| Formula | System | Theory | Remark | Result |
|---|---|---|---|---|
| CH3CH on the Mo/Si-terminated (110) surface of tetragonal MoSi2 | - | RPBE//rev-vdW-DF2 | the same calculation in rev-vdW-DF2 missed its lab check | formation energy relative to CH4(g) and H2(g) 1.94 eV |
| O vacancy occupied by two H in amorphous In-Ga-Zn oxide with In:Ga:Zn = 1:3:6 | mean over sites, Fermi level at the conduction band minimum, against ½O2 and ½H2 | HSE06 (relaxed in HSE06) | a learned potential made the glass; not checked against measurements | E_form, charge state +2 3.23 eV; E_form, charge state 0 3.69 eV |
| CH3C(C)C(CH)CH3 adsorbed on Ru(0001) | - | RPBE//rev-vdW-DF2 | the same calculation in rev-vdW-DF2 missed its lab check | formation energy relative to CH4(g) and H2(g) 5.99 eV |
| Cl on O's site in amorphous In-Ga-Zn oxide (In:Ga:Zn = 3:1:1) | at an O site originally bonded to Ga at 1.83 Å, In at 2.07 Å, In at 2.20 Å, Fermi level at the conduction band minimum, against ½Cl2 and ½O2 | r²SCAN | a learned potential made the glass; not checked against measurements; one site in one model; in a larger cell the conduction band may take its electrons; includes a lasting rearrangement of the glass | E_form, charge state -1 3.61 eV |